KYTe2 (R-3m); r2SCAN+rVV10; change of the mean refractive index with pressure 25.71 10⁻³ per GPa; largest stress-optic coefficient 10.3 per TPa; largest acousto-optic figure of merit for longitudinal sound 18.44 10⁻¹⁵ s³/kg; largest Brillouin figure n⁷p²/ρv 614.4 10⁻⁹ m² s/kg
AuScS2 (R-3m); r2SCAN+rVV10; change of the mean refractive index with pressure 22.63 10⁻³ per GPa; largest acousto-optic figure of merit for longitudinal sound 38.36 10⁻¹⁵ s³/kg; largest Brillouin figure n⁷p²/ρv 1276 10⁻⁹ m² s/kg
Cs2NaAlAs2 (Ibam); r2SCAN+rVV10; change of the mean refractive index with pressure 16.27 10⁻³ per GPa; largest stress-optic coefficient 20.69 per TPa; largest acousto-optic figure of merit for longitudinal sound 27 10⁻¹⁵ s³/kg; largest Brillouin figure n⁷p²/ρv 436.5 10⁻⁹ m² s/kg
FrHBr$_{2}$ (C2/m, monoclinic); r2SCAN meta-GGA; change of the mean refractive index with pressure 77.41 10⁻³ per GPa; largest stress-optic coefficient 46.18 per TPa; largest acousto-optic figure of merit for longitudinal sound 154.6 10⁻¹⁵ s³/kg
LiBaH3 (Pm-3m); r2SCAN+rVV10; change of the mean refractive index with pressure 11.49 10⁻³ per GPa; largest stress-optic coefficient 10.54 per TPa; largest acousto-optic figure of merit for longitudinal sound 4.84 10⁻¹⁵ s³/kg; largest Brillouin figure n⁷p²/ρv 244 10⁻⁹ m² s/kg
lithium yttrium sulfide LiYS$_{2}$ (R$\bar{3}$m, rhombohedral); r2SCAN+rVV10; change of the mean refractive index with pressure 17.12 10⁻³ per GPa; largest stress-optic coefficient 5.61 per TPa; largest acousto-optic figure of merit for longitudinal sound 19.24 10⁻¹⁵ s³/kg; largest Brillouin figure n⁷p²/ρv 526 10⁻⁹ m² s/kg
thallium tantalum chloride TlTaCl$_{6}$ (R$\bar{3}$, rhombohedral); r2SCAN+rVV10; change of the mean refractive index with pressure 62.33 10⁻³ per GPa; largest stress-optic coefficient 65.44 per TPa; largest acousto-optic figure of merit for longitudinal sound 190.6 10⁻¹⁵ s³/kg; largest Brillouin figure n⁷p²/ρv 762.4 10⁻⁹ m² s/kg
Rb4Sb2O5 (P21/m); r2SCAN+rVV10; change of the mean refractive index with pressure 20.56 10⁻³ per GPa; largest stress-optic coefficient 18.27 per TPa; largest acousto-optic figure of merit for longitudinal sound 29.9 10⁻¹⁵ s³/kg; largest Brillouin figure n⁷p²/ρv 274 10⁻⁹ m² s/kg
barium hydride iodide (BaHI) (P4/nmm, tetragonal); r2SCAN meta-GGA; change of the mean refractive index with pressure 28.74 10⁻³ per GPa; largest stress-optic coefficient 10.12 per TPa; largest acousto-optic figure of merit for longitudinal sound 47.3 10⁻¹⁵ s³/kg
beryllium vanadium oxide BeV$_{2}$O$_{6}$ (C2, monoclinic); r2SCAN meta-GGA; change of the mean refractive index with pressure 33.07 10⁻³ per GPa; largest stress-optic coefficient 30.88 per TPa; largest acousto-optic figure of merit for longitudinal sound 22.92 10⁻¹⁵ s³/kg; largest Brillouin figure n⁷p²/ρv 822.4 10⁻⁹ m² s/kg
TlSe-type KInS$_{2}$; r2SCAN+rVV10; change of the mean refractive index with pressure 26.55 10⁻³ per GPa; largest stress-optic coefficient 22 per TPa; largest acousto-optic figure of merit for longitudinal sound 29.1 10⁻¹⁵ s³/kg; largest Brillouin figure n⁷p²/ρv 662.5 10⁻⁹ m² s/kg
rubidium bismuth sulfide RbBiS$_{2}$ (P2$_{1}$/c, monoclinic); r2SCAN+rVV10; change of the mean refractive index with pressure 44.79 10⁻³ per GPa; largest stress-optic coefficient 61.37 per TPa; largest acousto-optic figure of merit for longitudinal sound 195.8 10⁻¹⁵ s³/kg; largest Brillouin figure n⁷p²/ρv 1419 10⁻⁹ m² s/kg
Ba$_{2}$SbCl (R$\bar{3}$m, rhombohedral); r2SCAN meta-GGA; change of the mean refractive index with pressure 69.48 10⁻³ per GPa; largest stress-optic coefficient 85.95 per TPa; largest acousto-optic figure of merit for longitudinal sound 378.4 10⁻¹⁵ s³/kg; largest Brillouin figure n⁷p²/ρv 2386.6 10⁻⁹ m² s/kg
PbFCl-type CaBrF (P4/nmm); r2SCAN meta-GGA; change of the mean refractive index with pressure 42.49 10⁻³ per GPa; largest stress-optic coefficient 23.95 per TPa; largest acousto-optic figure of merit for longitudinal sound 100.51 10⁻¹⁵ s³/kg; largest Brillouin figure n⁷p²/ρv 313.2 10⁻⁹ m² s/kg
lead metaantimonate (PbSb$_{2}$O$_{6}$) (P$\bar{3}$1m, trigonal); r2SCAN+rVV10; change of the mean refractive index with pressure 3.34 10⁻³ per GPa; largest stress-optic coefficient 10.53 per TPa; largest acousto-optic figure of merit for longitudinal sound 4.63 10⁻¹⁵ s³/kg; largest Brillouin figure n⁷p²/ρv 149 10⁻⁹ m² s/kg
RbClF (I4/mmm, tetragonal); r2SCAN+rVV10; change of the mean refractive index with pressure 17.69 10⁻³ per GPa; largest stress-optic coefficient 33.7 per TPa; largest acousto-optic figure of merit for longitudinal sound 16.32 10⁻¹⁵ s³/kg
thallium indium chloride TlInCl$_{2}$ (Fm$\bar{3}$m, cubic); r2SCAN+rVV10; change of the mean refractive index with pressure 47.73 10⁻³ per GPa; largest stress-optic coefficient 77.49 per TPa; largest acousto-optic figure of merit for longitudinal sound 207.6 10⁻¹⁵ s³/kg; largest Brillouin figure n⁷p²/ρv 902.8 10⁻⁹ m² s/kg
barium hexathiohypodiphosphate (Ba$_{2}$P$_{2}$S$_{6}$) (P2$_{1}$/c, monoclinic); r2SCAN+rVV10; change of the mean refractive index with pressure 46.61 10⁻³ per GPa; largest stress-optic coefficient 17.76 per TPa; largest acousto-optic figure of merit for longitudinal sound 87.5 10⁻¹⁵ s³/kg; largest Brillouin figure n⁷p²/ρv 1602.5 10⁻⁹ m² s/kg
scheelite-type CaZnF$_{4}$; r2SCAN meta-GGA; change of the mean refractive index with pressure 2.94 10⁻³ per GPa; largest acousto-optic figure of merit for longitudinal sound 0.87 10⁻¹⁵ s³/kg; largest Brillouin figure n⁷p²/ρv 33.3 10⁻⁹ m² s/kg
antimony(III) phosphate (SbPO$_{4}$) (P2$_{1}$/m, monoclinic); r2SCAN+rVV10; change of the mean refractive index with pressure 19.56 10⁻³ per GPa; largest acousto-optic figure of merit for longitudinal sound 32.8 10⁻¹⁵ s³/kg; largest Brillouin figure n⁷p²/ρv 497.2 10⁻⁹ m² s/kg
cesium silver oxide CsAgO (I4/mmm, tetragonal); r2SCAN+rVV10; change of the mean refractive index with pressure 28.66 10⁻³ per GPa; largest stress-optic coefficient 29.6 per TPa; largest acousto-optic figure of merit for longitudinal sound 51.27 10⁻¹⁵ s³/kg; largest Brillouin figure n⁷p²/ρv 370.2 10⁻⁹ m² s/kg
potassium magnesium tin iodide K$_{2}$MgSnI$_{6}$ (P312, trigonal); r2SCAN+rVV10; change of the mean refractive index with pressure 94.86 10⁻³ per GPa; largest stress-optic coefficient 32.07 per TPa; largest acousto-optic figure of merit for longitudinal sound 291.9 10⁻¹⁵ s³/kg; largest Brillouin figure n⁷p²/ρv 902.1 10⁻⁹ m² s/kg
RbW2SbO8 (Cc); r2SCAN+rVV10; change of the mean refractive index with pressure 45.88 10⁻³ per GPa; largest stress-optic coefficient 16.09 per TPa; largest acousto-optic figure of merit for longitudinal sound 147.8 10⁻¹⁵ s³/kg; largest Brillouin figure n⁷p²/ρv 2810.9 10⁻⁹ m² s/kg
rubidium chloride RbCl$_{3}$ (Pnma, orthorhombic); r2SCAN+rVV10; change of the mean refractive index with pressure 45.29 10⁻³ per GPa; largest stress-optic coefficient 125.2 per TPa; largest acousto-optic figure of merit for longitudinal sound 94.89 10⁻¹⁵ s³/kg; largest Brillouin figure n⁷p²/ρv 1460.6 10⁻⁹ m² s/kg